Computed values

Crystal, System, Method, Remark, "Reaction energy to the adsorbed products, relative to the separated reactants [eV]"
Cu2O(100) with 5.6×10¹⁴ cm⁻² bridging OH (copper native oxide model), "reaction AlMe3 → C3H8Al* + H* (by C-H scission; AlMe3 = trimethylaluminium), A = 1.43 nm² per cell", HSE06-D3(BJ)//r2SCAN+rVV10, not checked against measurements, -0.83